When Ti4AlC2S (P-6m2) is calculated with OFR2, the formation energy from the elements is -1.12 eV/atom.

When Al1 In1 Ta1 Zr1 (No. 99) is calculated with r2SCAN+SOC, the volume per atom is 19.1 Å³ per atom.

When Ag3 Ba2 Mg1 Sn4 (No. 115) is calculated with DFT (r2SCAN), the formation energy from the elements is -0.45 eV/atom.

We ran SCAN+rVV10 on Cl1 Fe1 K1 O6 (No. 149) (under 5 GPa) and found that its total magnetic moment per atom is 0.22 μB/atom.

When Fe2 Se6 Te1 (No. 136) is calculated with DFT (r2SCAN), the total magnetic moment per atom is 0.70 μB/atom.

When As2 Ca4 Cd1 Mg1 P2 (No. 8) (+0.5% (001) biaxial strain) is calculated with r2SCANh, the calculated smallest direct gap is 2.250 eV.

When C26H26S2 (P-1) (at 4 GPa) is calculated with r2SCAN+D3(BJ), the distance from C to its farthest first-shell neighbor is 1.493 Å and the (V − V0)/V0 is -16.84 %.

When Lu2 Pd3 Si4 Zn1 (No. 115) is calculated with DFT (r2SCAN), the Hill shear modulus is 46.96 GPa, the isotropic Young's modulus in the Voigt–Reuss–Hill (VRH) scheme is 126.4 GPa, the elastic stiffness constant C11 is 194.4 GPa, the elastic stiffness constant C12 is 83.54 GPa, the elastic stiffness constant C13 is 123.1 GPa and the elastic stiffness constant C33 is 187.3 GPa.

We ran DFT-PBEsol on Au1 Fe2 Ta3 (No. 123) and found that its elastic stiffness constant C33 is 328.0 GPa, its elastic stiffness constant C44 is 90.63 GPa, its Poisson's ratio (Voigt–Reuss–Hill average) is 0.347, its longitudinal wave speed cL in a polycrystal is 4.646 km s⁻¹, its transverse elastic wave velocity in the polycrystal is 2.251 km s⁻¹ and its Debye temperature (elastic) is 306.4 K.

When dicobalt carbide (Co2C) (No. 60) is calculated with DFT (r2SCAN), the density of electronic states g(E) within roughly 0.4 eV on either side of the Fermi level is 1.067 states/eV per atom, the Hill shear modulus is 96.09 GPa, the isotropic Young's modulus in the Voigt–Reuss–Hill (VRH) scheme is 259.7 GPa, the Poisson's ratio (Voigt–Reuss–Hill average) is 0.351, the longitudinal wave speed cL in a polycrystal is 7.188 km s⁻¹ and the transverse elastic wave velocity in the polycrystal is 3.440 km s⁻¹.

When ordered Ba0.25Ca0.75S (No. 65) is calculated with BLYP, the Hill shear modulus is 32.22 GPa, the isotropic Young's modulus in the Voigt–Reuss–Hill (VRH) scheme is 79.26 GPa, the Poisson's ratio (Voigt–Reuss–Hill average) is 0.230, the longitudinal wave speed cL in a polycrystal is 5.574 km s⁻¹ and the transverse elastic wave velocity in the polycrystal is 3.301 km s⁻¹.

We ran HSE12s on ordered Sn0.25Ge0.75P (No. 12) and found that its calculated VBM–CBM gap is 0.21 eV.